[HSE06 on r2SCAN geometries] amorphous InGaZnO_x (In/Ga/Zn molar ratio 2/3/1), O atom (bonded to 2 In and 2 Ga; to 1 In and 2 Ga without the defect; 2.95 Å from the defect) at an O vacancy holding one H (charge -1; as H on metal; the missing O was bonded to 3 In; nearest metals In at 1.8 Å, In at 2.3 Å, In at 2.5 Å, Zn at 2.9 Å and Ga at 3.0 Å) (remark: such values missed their lab check; a learned potential made the glass; metals trap two of the electrons, and in HSE06 such forms are almost never as stable as charge +1): quadrupole coupling C_Q of ¹⁷O = -3.41 MHz
[r²SCAN] amorphous In-Zn oxide (In:Zn = 2:1), O atom (bonded to 3 In and 1 Zn; 4.00 Å from the defect) at two interstitial H from a split H2 (charge 0; as one H on metal and a hydroxyl; the metals nearest to either H are Zn at 1.7 Å, In at 2.1 Å, In at 2.6 Å, In at 2.8 Å and In at 2.9 Å) (remark: such values missed their lab check; a learned potential made the glass): quadrupole coupling C_Q of ¹⁷O = 2.91 MHz, field-gradient asymmetry η = 0.33
[LAK on r2SCAN geometries] amorphous Ga-Zn mixed oxide with a molar Ga-to-Zn ratio of 5:1, O atom (bonded to 2 Ga and 1 Zn; 2.68 Å from the defect) at an O vacancy holding two H (charge 0; as two H on metals; the missing O was bonded to 3 Ga; nearest metals Ga at 1.7 Å, Ga at 1.9 Å, Ga at 2.3 Å, Ga at 3.3 Å and Ga at 3.4 Å) (remark: such values missed their lab check; a learned potential made the glass): quadrupole coupling C_Q of ¹⁷O = 5.13 MHz
[LAK on r2SCAN geometries] amorphous InGaZnO4 (cooled at 3 K/ps), O atom (bonded to 2 In and 1 Ga; 3.15 Å from the defect) at an O vacancy (charge +2; the missing O was bonded to 3 Ga; nearest metals Ga at 1.6 Å, Ga at 2.1 Å, Ga at 2.7 Å, Ga at 2.7 Å and In at 3.2 Å) (remark: such values missed their lab check; a learned potential made the glass; includes a lasting rearrangement of the glass): quadrupole coupling C_Q of ¹⁷O = -5.00 MHz
[HSE06 on r2SCAN geometries] amorphous Ga-Zn mixed oxide with a molar Ga-to-Zn ratio of 1:1, O atom (bonded to 4 Zn at 1.94 to 2.06 Å), no defects, quench #8 (remark: such values missed their lab check; a learned potential made the glass): quadrupole coupling C_Q of ¹⁷O = 2.20 MHz
[HSE06 on r2SCAN geometries] amorphous In-Ga-Zn oxide (In:Ga:Zn = 3:2:1), O atom (bonded to 2 Ga and 1 Zn; to 1 In, 2 Ga and 1 Zn without the defect; 1.67 Å from the defect) at an O vacancy holding two H (charge +2; as one H on metal and a hydroxyl; the missing O was bonded to 2 In, 1 Ga and 1 Zn; nearest metals Zn at 1.8 Å, Ga at 1.9 Å, In at 2.8 Å, In at 2.8 Å and In at 3.2 Å) (remark: such values missed their lab check; a learned potential made the glass): quadrupole coupling C_Q of ¹⁷O = -4.29 MHz
[r²SCAN] amorphous In-Ga mixed oxide with a molar In-to-Ga ratio of 1:2, O atom (bonded to 3 In and 1 Ga at 1.90 to 2.28 Å), no defects, quench #7 (remark: such values missed their lab check; a learned potential made the glass): quadrupole coupling C_Q of ¹⁷O = 2.08 MHz, field-gradient asymmetry η = 0.67
[HSE06 on r2SCAN geometries] amorphous In-Ga oxide (In:Ga = 2:1), O atom (bonded to 3 In and 1 Ga at 2.02 to 2.28 Å), defect-free, quenched sample 7 (remark: such values missed their lab check; a learned potential made the glass): quadrupole coupling C_Q of ¹⁷O = 2.04 MHz
[r²SCAN] amorphous Ga-Zn mixed oxide with a molar Ga-to-Zn ratio of 2:1, O atom (bonded to 2 Ga and 1 Zn; 2.31 Å from the defect) at interstitial H (charge +1; as a hydroxyl; nearest metals Ga at 2.3 Å, Zn at 2.6 Å, Zn at 2.6 Å, Ga at 3.1 Å and Zn at 3.1 Å) (remark: such values missed their lab check; a learned potential made the glass): quadrupole coupling C_Q of ¹⁷O = 4.23 MHz, field-gradient asymmetry η = 0.89
[HSE06 on r2SCAN geometries] amorphous Ga2O3, O atom (bonded to 3 Ga; 2.73 Å from the defect) at interstitial H (charge +1; as a hydroxyl; nearest metals Ga at 2.4 Å, Ga at 2.5 Å, Ga at 2.5 Å, Ga at 2.6 Å and Ga at 3.0 Å) (remark: such values missed their lab check; a learned potential made the glass): quadrupole coupling C_Q of ¹⁷O = 6.53 MHz
[HSE06 on r2SCAN geometries] amorphous In-Zn mixed oxide with a molar In-to-Zn ratio of 1:1, O atom (bonded to 2 In and 2 Zn; 2.66 Å from the defect) at interstitial H (charge +1; as a hydroxyl; nearest metals Zn at 2.5 Å, Zn at 2.5 Å, In at 2.7 Å, In at 3.0 Å and In at 3.0 Å) (remark: such values missed their lab check; a learned potential made the glass): quadrupole coupling C_Q of ¹⁷O = -2.55 MHz
[HSE06 on r2SCAN geometries] amorphous InGaZnO_x (In/Ga/Zn molar ratio 1/2/1), O atom (bonded to 1 In and 2 Ga; 3.58 Å from the defect) at interstitial H (charge +1; as a hydroxyl; nearest metals Ga at 2.4 Å, Ga at 2.5 Å, In at 2.6 Å, Ga at 2.7 Å and In at 3.0 Å) (remark: such values missed their lab check; a learned potential made the glass): quadrupole coupling C_Q of ¹⁷O = 5.91 MHz